DFT results

[PBE] NiTi2 [Fm-3m, No. 225] (remark: without LO-TO splitting): top zone-centre optical mode = 248 cm⁻¹